When Rh₂CuAl₈ (C2/m) is calculated with DFT-PBEsol, the heat of formation is -0.46 eV atom⁻¹.